First-principles data

| formula | symmetry | system | method | result | measured |
|---|---|---|---|---|---|
| trigonal Mn<sub>2</sub>Sb<sub>2</sub>Yb | P-3m1, trigonal | -2% biaxial strain in the (0001) plane | DFT (PBEsol) | strain along the (0001) plane normal 1.980 % | - |
| orthorhombic GeO<sub>6</sub>Si<sub>2</sub> | C222, orthorhombic | +1.6% biaxial strain in the (001) plane | DFT (PBEsol) | energy relative to the unstrained structure 2.467 meV/atom; ⟨σ<sub>∥</sub>⟩ (tension positive) 1.841 GPa | - |
| monoclinic Nb<sub>2</sub>O<sub>10</sub>TaV | Pm, monoclinic | -0.75% biaxial strain in the (001) plane | PET-OMat-S+D3(BJ) (machine-learned potential) | V/N 13.7 Å^3/atom | - |
| 2H-gallium antimonide | - | - | DFT (PBE) | min. optical phonon freq. at Γ (imag. as negative) 39.05 cm-1 | - |
| monoclinic HfTiO<sub>4</sub> (hafnium titanate) | P2/c, monoclinic | +0.8% biaxial strain in the (001) plane | DFT (PBE) | length of lattice vector a 4.824 angstrom; b 5.666 angstrom; lattice parameter c 5.050 angstrom; density 6.992 g/cm3; average nearest-neighbour interatomic distance 1.944 angstrom; shortest bond length from Hf to its first coordination sphere 2.040 angstrom | unstrained HfTiO4 (Pbcn): density 7.21 g/cm³ |
| Sr3Ni2O5 | Immm | +2.4% biaxial strain in the (100) plane | DFT (PBE) | net magnetic moment μ 0.08 μB/atom | - |
| cubic NiSi (nickel monosilicide) | Fm-3m, cubic | - | DFT (PBE) | density 5.412 g/cm3; average nearest-neighbour interatomic distance 2.370 angstrom; length of lattice vector a 4.740 angstrom; shortest Ni nearest-neighbor distance 2.370 angstrom | NiSi (B31 (MnP type), Pnma): density 5.86 g/cm³ |
| cubic perovskite calcium titanate | - | - | DFT (PBE) | density 3.858 g/cm3; average nearest-neighbour interatomic distance 2.102 angstrom; length of lattice vector a 3.882 angstrom; avg. NN distance at the Ca site (12 neighbors) 2.745 angstrom | a = 3.897 Å (cubic perovskite, high-temperature phase, above 1634 K); CaTiO3 (orthorhombic phase II, Pnma): density 4.1 g/cm³ (298 K) |
| hexagonal BeLu<sub>2</sub>P<sub>2</sub>S | P-6m2, hexagonal | - | DFT (PBE) | calculated smallest direct gap 1.419 eV | - |
| hexagonal C<sub>6</sub>Nb<sub>5</sub> | P6<sub>3</sub>/mcm, hexagonal | - | SevenNet-l3i5 (machine-learned potential) | min. optical phonon freq. at Γ (imag. as negative) 118.8 cm-1 | - |
| tetragonal Pt<sub>2</sub>Si<sub>2</sub>Th | P4/nmm, tetragonal | -2% biaxial strain in the (001) plane | DFT (r2SCAN) | strain along the (001) plane normal 2.303 % | - |
| trigonal La<sub>2</sub>LuO<sub>6</sub>Y | P3m1, trigonal | - | MACE-MPA-0 (machine-learned potential) | elastic stiffness constant C<sub>11</sub> 180.7 GPa; elastic stiffness constant C<sub>12</sub> 139.1 GPa; elastic stiffness constant C<sub>13</sub> 87.77 GPa; elastic stiffness constant C<sub>33</sub> 147.9 GPa; elastic stiffness constant C<sub>44</sub> 64.33 GPa | - |